First-principles data

formula & case & functional & remark & result \\
\hline
clean Ru(0001) & C atom (bonded to H, C and N, and to Ru of the surface; one of 2 alike) of intact adsorbed 1,3-dimethylimidazol-2-ylidene, surface concentration Γ = 0.99 nm⁻² & r²SCAN ΔSCF on r²SCAN+rVV10 geometries & not checked against measurements & core-level C 1s binding-energy shift (relative to C bonded to H, C and N in gaseous IMe, after adding the adsorbate-free surface's work function) -0.59 eV; initial-state part of the C 1s shift (relative to C bonded to H, C and N in gaseous IMe, after adding the adsorbate-free surface's work function) 2.35 eV; final-state (screening) part of the C 1s shift (relative to C bonded to H, C and N in gaseous IMe, after adding the adsorbate-free surface's work function) -2.94 eV \\
α-cristobalite SiO$_{2}$(101) surface with 4.9 single silanol groups per nm² & C atom (in a molecule with no bond to the surface; bonded to H, O and C) of intact adsorbed MeCHO, surface concentration Γ = 0.61 nm⁻² & PBEsol ΔSCF on r²SCAN+rVV10 geometries & not checked against measurements; at best metastable, as a reacted form is lower; less sure, as electrons probably drifted into a level that the hole pulls down & core-level C 1s binding-energy shift (relative to C bonded to H, O and C in gaseous MeCHO) 0.12 eV \\
($\bar{1}$11)-oriented monoclinic HfO$_{2}$ after surface hydroxylation (2.3 × 10¹⁴ terminal and 2.3 × 10¹⁴ bridging OH groups/cm²) & C atom (in C10H31N5Ta; bonded to 3 H and N; one of 10 alike) of reacted Ta(NMe2)5 (turned into C10H31N5Ta (with H from the slab, on Hf and O)), surface concentration Γ = 0.76 nm⁻² & HSE06 ΔSCF on r²SCAN+rVV10 geometries & not checked against measurements; other products may be lower & core-level C 1s binding-energy shift (relative to C bonded to 3 H and N in gaseous Ta(NMe2)5) -0.60 eV \\